DFT results

Ir₂PtCoSi₄ (Pm, No. 6)
functional: r²SCAN
DOS near EF (about ±0.4 eV): 0.257 states/eV per atom

indium(III) antimonide (Pa3̄, No. 205)
functional: GGA-PBE
DOS near EF (about ±0.4 eV): 0.179 states/eV per atom